Simulation summary

Compound & Symmetry & System & Method & Calculated band gap [eV] \\
\hline
Ta2IrAl3 & P6_3/mmc, hexagonal & at 4 GPa & HSE06 & 0.0 \\